Computed values

Compound, Symmetry, Functional, Result
CsTlBeBr4, P2_1/m, r2SCAN+rVV10, normalized first moment of the occupied Br 4p projected density of states about the VBM -1.62 eV
HgIn2I8, C2/m, r2SCAN+rVV10, normalized first moment of the occupied I 5p projected density of states about the VBM -1.45 eV
Y4AlSbS9, Aea2, DFT-r2SCAN, normalized first moment of the occupied S 3p projected density of states about the VBM -2.01 eV
InSiTe, R-3m, r2SCAN+rVV10, normalized first moment of the occupied Te 5s projected density of states about the VBM -11.13 eV; Te 5p PDOS per atom integrated over occupied states 4.3; normalized first moment of the occupied Te 5p projected density of states about the VBM -2.74 eV
Cd3In4Cl10, I4/mmm, r2SCAN+rVV10, normalized first moment of the occupied Cl 3p projected density of states about the VBM -2.15 eV
K2Ag2PuTe4, C2/m, r2SCAN+rVV10, normalized first moment of the occupied Pu 5f projected density of states about the VBM -1.40 eV; Te 5s PDOS per atom integrated over occupied states 1.7; normalized first moment of the occupied Te 5s projected density of states about the VBM -10.66 eV; Te 5p PDOS per atom integrated over occupied states 4.7; normalized first moment of the occupied Te 5p projected density of states about the VBM -2.06 eV
RbSrUBr6, P-31c, r2SCAN+U, normalized first moment of the occupied Br 4p projected density of states about the VBM -3.27 eV
RbLaHgSe3, Cmcm, r2SCAN+rVV10, normalized first moment of the occupied Hg 5d projected density of states about the VBM -6.47 eV; Se 4p PDOS per atom integrated over occupied states 4.8; normalized first moment of the occupied Se 4p projected density of states about the VBM -1.39 eV
Ba3CeCrS6, R-3c, r2SCAN+rVV10, normalized first moment of the occupied Cr 3d projected density of states about the VBM -3.39 eV; S 3p PDOS per atom integrated over occupied states 5.1; normalized first moment of the occupied S 3p projected density of states about the VBM -3.39 eV
Bi2IrSe4Cl, C2/m, r2SCAN+rVV10, normalized first moment of the occupied Se 4p projected density of states about the VBM -3.02 eV; Cl 3p PDOS per atom integrated over occupied states 5.5; normalized first moment of the occupied Cl 3p projected density of states about the VBM -2.94 eV
CsPbMn2Cl8, P-3, r2SCAN+U+rVV10, normalized first moment of the occupied Mn 3d projected density of states about the VBM -2.69 eV; Cl 3p PDOS per atom integrated over occupied states 5.5; normalized first moment of the occupied Cl 3p projected density of states about the VBM -2.03 eV
HgGeSe, Pmn21, r2SCAN+rVV10, normalized first moment of the occupied Se 4p projected density of states about the VBM -3.36 eV